Simulation summary

Formula & Space group & System & experiment & Method & Remark & Result \\
\hline
tetragonal PbWO₅ & No. 107 & - & - & PBEsol & - & volume per atom 20.1 Å³/atom \\
monoclinic Ag₅CuSn₂ & No. 6 & uniaxial strain ∥ [100]: +1.5% & - & SevenNet-0 (machine-learned potential) & - & volume per atom 18.7 Å³/atom \\
monoclinic Ni₃Sn₄ & No. 12 & - & band gap 0 eV (metallic, no gap) & AM05 & - & theoretical VBM–CBM gap 0.00 eV \\
germanium monosulfide & - & 2D sheet, ε_biax = -1.2% in plane & - & PBEsol & - & ionization potential (IP) 4.37 eV \\
GeSi5C5Sn & P3m1 & -0.5% biaxial strain in the (0001) plane & - & revTPSS & - & theoretical VBM–CBM gap 0.00 eV \\
rhombohedral LiBiSn₂O₆ & No. 146 & at 2 GPa & - & PBE & - & theoretical VBM–CBM gap 1.96 eV \\
RbKMnF4 & I4mm & -1.5% biaxial strain in the (100) plane & - & PBE & - & electron effective mass m* 0.52 m_e \\
tetragonal Mn₆FeNi₇ & No. 123 & - & - & PBE & - & formation enthalpy -0.03 eV/atom \\
InGaS2 & - & sheet & - & revPBE & doubtful & ionization potential (IP) 6.02 eV \\
SrHfO3 & Imma & - & SrHfO3 (cubic perovskite, Pm-3m): band gap 6.1 eV & PBE & - & theoretical VBM–CBM gap 3.99 eV \\
tetragonal CaCdPF & No. 129 & - & - & PET-MAD-S 1.6 (machine-learned potential) & - & Voigt–Reuss–Hill shear modulus 22.20 GPa; Hill Young's modulus EH 59.47 GPa; elastic stiffness c11 123.3 GPa; elastic stiffness c12 31.49 GPa; elastic stiffness c13 43.92 GPa; elastic stiffness c33 77.80 GPa \\
hexagonal mercury sulfide & No. 186 & - & HgS (cinnabar, P3121): longitudinal speed of sound 2.4 km/s, transverse speed of sound 1.27 km/s; HgS (phase not stated): Debye temperature 152 K (calorimetric, extrapolated to 0 K) & r2SCAN & doubtful & elastic stiffness c44 11.29 GPa; Poisson's ratio (Hill) 0.395; polycrystalline longitudinal sound velocity 3.201 km s⁻¹; transverse sound velocity vt of the polycrystalline aggregate 1.334 km s⁻¹; Debye temperature from elastic constants 151.6 K \\
trigonal Lu₂Ge₂O₅ & No. 164 & at 4 GPa & - & LDA & - & theoretical smallest direct gap 0.789 eV \\
rhombohedral Pb₃CdSe₂Te₂ & No. 160 & shear strain of +0.75% between the [11-20] and [1-100] directions & - & PBE & - & harmonic average of the effective mass of holes over crystal directions 0.324 m_e; strain energy 0.085 meV atom⁻¹; shear stress component 0.121 GPa \\
ZrTaSe₄ & - & 2D sheet & - & PBE & - & E_vac − EF 4.92 eV \\
Bi4TeSe & P-3m1 & - & - & PBE & - & mean density of states in a window of roughly ±0.4 eV centred on EF 0.459 states/eV per atom \\
rock-salt bismuth monoselenide & - & at 3 GPa & BiSe (halite, Fm-3m) at ambient pressure: a = 5.99 Å (298 K); BiSe (nevskite, P-3m1) at ambient pressure: density 8.31 g/cm³ (from X-ray cell) & PBE & - & lattice constant a 6.064 Å; ρ 8.579 g/cm^3; average nearest-neighbour interatomic distance 3.032 Å; smallest first-neighbour distance of bismuth 3.032 Å; longest center-to-vertex distance in the Bi coordination polyhedron 3.032 Å; relative volume change -4.747 % \\
cubic manganese ditelluride & No. 205 & - & ordered moment 5 μB (cubic, for Mn, 4.2 K) & rev-vdW-DF2 & - & mean density of states in a window of roughly ±0.4 eV centred on EF 0.837 states/eV per atom; spin polarisation in the vicinity of the Fermi level -32.56 %; largest atomic spin magnetic moment 3.181 μB \\
rhombohedral scandia & No. 167 & - & - & WC & doubtful & harmonic average of the effective mass of holes over crystal directions 1.530 m_e \\
zirconium disulfide & - & 2D sheet, ε_biax = +2% in plane & - & r2SCAN & - & electron affinity (EA) 5.13 eV \\
orthorhombic CsTiSSe & No. 25 & - & - & LDA & - & mean density of states in a window of roughly ±0.2 eV centred on EF 0.814 states/eV per atom; ⟨vF⟩ 1.421 10⁵ m/s; spin polarisation in the vicinity of the Fermi level 61.00 %; largest atomic spin magnetic moment 0.618 μB \\
WZrS4 & P-6m2 & +3% biaxial strain in the (0001) plane, other dimensions held & - & LDA & doubtful: the k-mesh, or the interpolation on it, may be too coarse & mean density of states in a window of roughly ±0.2 eV centred on EF 0.198 states/eV per atom \\
monoclinic Zr₂TiN₃ & No. 10 & - & - & PBE & - & mean density of states in a window of roughly ±0.4 eV centred on EF 0.388 states/eV per atom \\
monoclinic MgSnSi₂O₇ & No. 5 & shear strain of +3.38% between the [001] and [010] directions & - & PBE & - & strain energy 4.049 meV atom⁻¹; shear stress component 3.296 GPa \\
monoclinic Ni₈SiGe₇ & No. 6 & - & - & PBEsol & doubtful: the average over energy may be far from the value at the Fermi level itself, and can even change the other way & mean density of states in a window of roughly ±0.4 eV centred on EF 0.297 states/eV per atom \\
trigonal CdZnSSe & No. 156 & (0001)-plane biaxial strain: -0.75% & - & Stillinger-Weber (force field) & - & strain energy 1.134 meV atom⁻¹; average in-plane stress (σxx + σyy)/2 (tensile > 0) -1.023 GPa \\
orthorhombic MgV₂O₅ & No. 63 & - & - & PBE+U & - & magnetic moment per atom 0.00 μB per atom \\
rhombohedral CuBiTe₂ & No. 160 & - & - & PET-MAD-S 1.6 (machine-learned potential) & - & frequency of the lowest Γ-point optical mode (negative values denote imaginary frequencies) 14.09 cm⁻¹ \\
monoclinic Pb₃Ti₂SnO₉ & No. 6 & (001)-plane biaxial strain: +2.25% & - & WC & - & theoretical smallest direct gap 2.152 eV \\
tetragonal RuCoPtSi₆ & No. 107 & - & - & MACE-MPA-0 (machine-learned potential) & - & elastic stiffness c44 47.24 GPa \\
orthorhombic CrAlO₂Cl₂ & No. 25 & uniaxial strain ∥ [010]: +3% & - & rev-vdW-DF2 & - & electron effective mass m* 1.17 m_e \\
monoclinic Hf₂ZrTiN₄ & No. 8 & +3% equibiaxial strain in (010), other strain components zero & - & PBEsol & - & mean density of states in a window of roughly ±0.2 eV centred on EF 0.379 states/eV per atom; average in-plane stress (σxx + σyy)/2 (tensile > 0) 17.13 GPa \\